Q: What does DFT-r2SCAN give for an O atom (bonded to 1 In and 2 Ga; 3.20 Å from the defect) at interstitial H (charge +1; as a hydroxyl; nearest metals Ga at 2.4 Å, Ga at 2.5 Å, Ga at 2.6 Å, In at 2.8 Å and Ga at 2.8 Å) in amorphous InGaO_x (In/Ga = 1/5) (remark: not checked against measurements; a learned potential made the glass; without the cell's charged background, about 0.2 eV higher per unit of positive charge; with the core hole its sign may differ)?
A: The initial-state O 1s core-level binding energy shift relative to the O average in the defect-free film is 0.21 eV and the initial-state O 1s core-level shift (CLS) from the same atom's binding energy in the pristine structure is 0.26 eV.

Q: What does DFT-r2SCAN give for an O atom (bonded to 2 Ga and 1 Zn; 3.69 Å from the defect) at interstitial H (charge -1; as a hydroxyl; nearest metals Ga at 2.3 Å, Ga at 2.5 Å, Ga at 2.5 Å, Zn at 3.0 Å and Zn at 3.5 Å) in amorphous Ga-Zn oxide (Ga:Zn = 1:2) (remark: not checked against measurements; a learned potential made the glass; metals trap two of the electrons, and in HSE06 such forms are almost never as stable as charge +1; without the cell's charged background, about 0.2 eV higher per unit of positive charge; with the core hole its sign may differ)?
A: The initial-state O 1s core-level binding energy shift relative to the O average in the defect-free film is 0.05 eV and the initial-state O 1s core-level shift (CLS) from the same atom's binding energy in the pristine structure is 0.05 eV.

Task: estimate the DFT-r2SCAN result for an O atom (neighbours Zn at 1.99 Å (which has 4 O), Zn at 2.07 Å (4 O), In at 2.10 Å (5 O), In at 2.11 Å (5 O)) in amorphous In-Zn oxide (In:Zn = 1:2) (defect-free, quenched sample 6) (remark: not checked against measurements; a learned potential made the glass).
Answer: initial-state O 1s core-level binding energy shift relative to the O average in the defect-free film 0.19 eV

Task: estimate the DFT-r2SCAN result for an O atom (bonded to 2 Ga and 1 Zn; 3.60 Å from the defect) at interstitial H (charge -1; as H on metal; nearest metals Ga at 1.6 Å, Zn at 2.0 Å, Ga at 3.1 Å, Zn at 3.1 Å and Zn at 3.2 Å) in amorphous GaZnO_x (Ga/Zn = 5/1) (remark: not checked against measurements; a learned potential made the glass; usually not the lowest form at this charge; includes a lasting rearrangement of the glass; without the cell's charged background, about 0.2 eV higher per unit of positive charge; with the core hole its sign may differ).
Answer: initial-state O 1s core-level binding energy shift relative to the O average in the defect-free film -0.21 eV and initial-state O 1s core-level shift (CLS) from the same atom's binding energy in the pristine structure -0.10 eV

Q: What does DFT-r2SCAN give for an O atom (bonded to 1 Ga and 2 Zn; 2.60 Å from the defect) at an O vacancy with one H 2.8 Å away (charge -1; as H on metal; the missing O was bonded to 2 Ga and 1 Zn; the metals nearest to the vacant site are Ga at 1.5 Å, Zn at 1.9 Å, Ga at 2.1 Å, Zn at 3.3 Å and Ga at 3.4 Å) in amorphous GaZnO_x (Ga/Zn = 1/1) (remark: not checked against measurements; a learned potential made the glass; metals trap two of the electrons; without the cell's charged background, about 0.2 eV higher per unit of positive charge; with the core hole its sign may differ)?
A: The initial-state O 1s core-level binding energy shift relative to the O average in the defect-free film is -0.34 eV and the initial-state O 1s core-level shift (CLS) from the same atom's binding energy in the pristine structure is -0.33 eV.

Q: What does DFT-r2SCAN give for an O atom (bonded to 2 In, 1 Ga and 1 Zn; 3.08 Å from the defect) at an O vacancy (charge +2; the missing O was bonded to 2 In, 1 Ga and 1 Zn; nearest metals In at 2.3 Å, In at 2.3 Å, Ga at 2.3 Å, Zn at 2.4 Å and Ga at 3.6 Å) in amorphous In-Ga-Zn-O (In:Ga:Zn = 3:2:1) (remark: not checked against measurements; a learned potential made the glass; includes a lasting rearrangement of the glass; without the cell's charged background, about 0.2 eV higher per unit of positive charge; with the core hole its sign may differ)?
A: The initial-state O 1s core-level binding energy shift relative to the O average in the defect-free film is 0.44 eV and the initial-state O 1s core-level shift (CLS) from the same atom's binding energy in the pristine structure is 0.26 eV.

Task: estimate the DFT-r2SCAN result for an O atom (bonded to 1 In, 1 Ga and 1 Zn; 3.07 Å from the defect) at interstitial H (charge -1; as H on metal; nearest metals Zn at 1.6 Å, Zn at 1.8 Å, In at 2.6 Å, Ga at 3.1 Å and Ga at 3.4 Å) in amorphous In-Ga-Zn oxide (In:Ga:Zn = 2:3:1) (remark: not checked against measurements; a learned potential made the glass; usually not the lowest form at this charge; includes a lasting rearrangement of the glass; without the cell's charged background, about 0.2 eV higher per unit of positive charge; with the core hole its sign may differ).
Answer: initial-state O 1s core-level binding energy shift relative to the O average in the defect-free film -0.01 eV and initial-state O 1s core-level shift (CLS) from the same atom's binding energy in the pristine structure 0.03 eV

Task: estimate the DFT-r2SCAN result for an O atom (neighbours Zn at 1.81 Å (which has 3 O), Zn at 1.88 Å (4 O), Zn at 2.06 Å (4 O), Zn at 2.07 Å (4 O); 2.76 Å from the defect) at an O vacancy (charge +2; the missing O was bonded to 1 In and 3 Zn; nearest metals Zn at 2.4 Å, In at 2.4 Å, Zn at 2.5 Å, Zn at 2.7 Å and Zn at 2.9 Å) in amorphous InZnO_x (In/Zn = 1/3) (remark: not checked against measurements; a learned potential made the glass; without the cell's charged background, about 0.2 eV higher per unit of positive charge; with the core hole its sign may differ).
Answer: initial-state O 1s core-level binding energy shift relative to the O average in the defect-free film 0.52 eV and initial-state O 1s core-level shift (CLS) from the same atom's binding energy in the pristine structure 0.73 eV